First-principles data

Crystal & Symmetry & System & Functional & Remark & Result \\
\hline
trigonal F6 Li2 Si1 & P321 & - & HSE06 & - & average volume per atom 9.9 Å³ per atom \\
monoclinic Cr2 Nb2 Ti3 & C2/m & - & mBEEF & - & density of states within about 0.4 eV of the Fermi energy 1.270 states/eV per atom \\
orthorhombic Co3 Ir3 La2 Rh4 & Imm2 & - & optPBE-vdW & - & net magnetic moment μ 0.33 μ_B/atom \\
(0 1 0) orthorhombic Al1 Ga1 La1 Zn2 surface & Imm2 & t$_{film}$ = 10.5 Å & r2SCAN & - & density of states within about 0.2 eV of the Fermi energy 0.522 states/eV per atom \\
orthorhombic In2 Ni1 Y1 & Cmcm & substitutional Zn on the Ni site, substitution level 1/8 & LDA & doubtful: it includes the strain energy of another functional's geometry & ΔE$_{sub}$ 0.36 eV \\
tetragonal F6 Hg1 Na1 Rb2 & I4/m & substitutional Cs on the Rb site, doped with 25% cesium & LDA & doubtful: the average over energy may be far from the value at the Fermi level itself, and can even change the other way & density of states within about 0.4 eV of the Fermi energy 0.501 states/eV per atom \\
(1 0 0) triclinic Co1 La1 N3 surface & P$\bar{1}$ & t$_{film}$ = 4.0 Å & LDA+U & doubtful: it includes the strain energy of another functional's geometry & surface formation energy 0.65 J/m2 \\
K2ZnTe2 & C2/c & neutral K vacancy, 30-atom cell, from the pure elements & optB88-vdW & doubtful: it includes the strain energy of another functional's geometry & formation energy 3.01 eV \\
trigonal C1 N2 O2 Yb2 & P$\bar{3}$m1 & substitutional Se on the N site, substitution level 1/8 & HSE06 & - & density of states within about 0.4 eV of the Fermi energy 0.777 states/eV per atom \\
tetragonal Si1 Zr2 & I4/mmm & - & rVV10 & - & density of states within about 0.2 eV of the Fermi energy 0.587 states/eV per atom \\
TiIrAl2 & I-4m2 & (100) surface, 11.7 Å film & rVV10 & doubtful: it includes the strain energy of another functional's geometry & surface formation energy 1.97 J/m2 \\
Co2 Mo1 Pt1 & - & thin film exposing the (100) face, thickness t ≈ 7 Å & TM & doubtful & E$_{vac}$ − E$_F$ 4.89 eV \\
trigonal Ba6 Rh1 Sb2 & P31m & neutral C interstitial, relative to the pure elements, supercell of 27 atoms & LDA & doubtful: it includes the strain energy of another functional's geometry & formation energy 0.67 eV \\
(0 0 1) tetragonal Ag8 Al1 surface & I4/mmm & t$_{film}$ = 4.1 Å & HSE06 & - & theoretical band gap 0.00 eV \\
MoIr3 & P63/mmc & (10-10) surface, 14.2 Å film & N12 & doubtful: it includes the strain energy of another functional's geometry & surface formation energy 3.16 J/m2 \\
tetragonal S1 Zr1 & P4/nmm & substitutional Pd on the Zr site, substitution level 1/16 & PET-OMat-S (machine-learned potential) & - & ΔE$_{sub}$ 1.02 eV \\